Calculated properties

BaCaF2 (space group R-3m), +1.6% uniaxial strain along [11-20] by DFT (PBEsol) (remark: without LO-TO splitting) -> highest-frequency Γ mode without LO–TO splitting 311 cm^-1
K₂NaLiSSe (space group Pmm2, #25) by vdW-DF-C09 (remark: without LO-TO splitting) -> highest-frequency Γ mode without LO–TO splitting 321 cm^-1
TaNb₂Co₆Cu₃ (space group Immm, #71) by PET-OMat-S (machine-learned potential) -> transverse elastic wave velocity in the polycrystal 2.338 km s⁻¹, elastic-constant Debye temperature TD 338.0 K
CoCd₂O₃ (space group Cc, #9) by DFT (PBEsol) (remark: not the ground state) -> total magnetic moment per atom 0.52 μ_B/atom